First-principles data

| Formula | Space group | Method | Rise of the phonon-limited resistivity with temperature at 300 K in r2SCAN, with any correction for spin-orbit coupling [% per K] |
|---|---|---|---|
| Ca3Pt3Al | Cmcm, orthorhombic | Ziman's formula (on r2SCAN's electron-phonon coupling, with PBEsol's spin-orbit correction) | 0.356 |
| AuCdIn | F-43m, cubic | Ziman's formula (on r2SCAN's electron-phonon coupling, with PBEsol's spin-orbit correction) | 0.343 |
| Hf3AsN | Cmcm, orthorhombic | Ziman's formula (on r2SCAN's electron-phonon coupling, with PBEsol's spin-orbit correction) | 0.384 |
| CdSn2As2 | R-3m, rhombohedral | Ziman's formula (on r2SCAN's electron-phonon coupling, with PBEsol's spin-orbit correction) | 0.348 |